DFT results

r2SCAN+rVV10 predicts that octafluorocyclobutane adsorbed on bare β-Si3N4(0001) (undissociated, 0.67 molecules/nm²) (remark: the surface is metastable, as it has a lower form; at best metastable, as a reacted form is lower in r2SCAN+rVV10) has a surface deformation energy of 0.06 eV, a molecular deformation energy on adsorption of 0.15 eV, a ΔE<sub>int</sub> of the deformed adsorbate and slab of -0.87 eV and a ΔE<sub>c</sub>,nl on adsorption (nonlocal dispersion term) of -0.34 eV.
r2SCAN+rVV10 gives Cl<sub>2</sub>/GaN(0001) with OH and H<sub>2</sub>O on the top-layer Ga atoms in a 3:1 ratio (undissociated, 0.95 molecules/nm²) (remark: the slab has an unscreened polarization field; the surface is metastable, as it has a lower form) a surface deformation energy of 0.19 eV, a molecular deformation energy on adsorption of 0.06 eV, a ΔE<sub>int</sub> of the deformed adsorbate and slab of -0.68 eV, a ΔE<sub>c</sub>,nl on adsorption (nonlocal dispersion term) of -0.17 eV, a ΔZPE of adsorption of 0.02 eV and a highest harmonic ν̃ of the adsorbate of 427 cm-1.
r2SCAN+rVV10 predicts that SiMe2(NMe2)2 adsorbed on bare MgO(100) (undissociated, 0.71 molecules/nm²) has a surface deformation energy of 0.20 eV, a molecular deformation energy on adsorption of 0.55 eV, a ΔE<sub>int</sub> of the deformed adsorbate and slab of -1.72 eV and a ΔE<sub>c</sub>,nl on adsorption (nonlocal dispersion term) of -0.60 eV.
r2SCAN+rVV10 gives hydroxylated monoclinic HfO<sub>2</sub>(001) (7.6 bridging OH per nm²) with adsorbed CHF<sub>3</sub> (undissociated, 0.95 molecules/nm²) a surface deformation energy of 0.06 eV, a molecular deformation energy on adsorption of 0.03 eV, a ΔE<sub>int</sub> of the deformed adsorbate and slab of -0.59 eV, a ΔE<sub>c</sub>,nl on adsorption (nonlocal dispersion term) of -0.20 eV, a ΔZPE of adsorption of 0.03 eV and a highest harmonic ν̃ of the adsorbate of 3168 cm-1.
r2SCAN+rVV10 gives CH<sub>4</sub> at the mono-Cl-terminated Ge(111) surface, one Cl per topmost Ge (undissociated, 0.80 molecules/nm²) a surface deformation energy of 0.00 eV, a molecular deformation energy on adsorption of 0.00 eV, a ΔE<sub>int</sub> of the deformed adsorbate and slab of -0.10 eV, a ΔE<sub>c</sub>,nl on adsorption (nonlocal dispersion term) of -0.07 eV, a ΔZPE of adsorption of 0.02 eV and a highest harmonic ν̃ of the adsorbate of 3147 cm-1.
r2SCAN+rVV10 gives N<sub>2</sub>H<sub>4</sub> on a fluorinated bixbyite In<sub>2</sub>O<sub>3</sub>(111) slab with 3.4 F in bridging sites per nm² (undissociated, 0.56 molecules/nm²) a surface deformation energy of 0.31 eV, a molecular deformation energy on adsorption of 0.13 eV, a ΔE<sub>int</sub> of the deformed adsorbate and slab of -2.17 eV, a ΔE<sub>c</sub>,nl on adsorption (nonlocal dispersion term) of -0.25 eV, a ΔZPE of adsorption of 0.10 eV and a highest harmonic ν̃ of the adsorbate of 3523 cm-1.